Calculated properties

Formula  Case  Theory  Remark  Ru 3d5/2 core-level binding energy relative to E_F (calibrated against one experimental peak) [eV]  ΔE_B(Ru 3d5/2) relative to the substrate line [eV]
Ru(0001) surface with a 1/4 ML p(2×2) oxygen adlayer in hcp hollow sites  surface Ru atom (bonded to 9 Ru, and to Cl of the adsorbate; 1.2 Å below the adsorbate-free surface's top heavy atom) beside intact adsorbed SiMeCl3, coverage 0.99 per nm²  RPBE ΔSCF on r2SCAN+rVV10 geometries  its lab check passed, but had no case like this; at best metastable, as a reacted form is lower  279.60  -0.39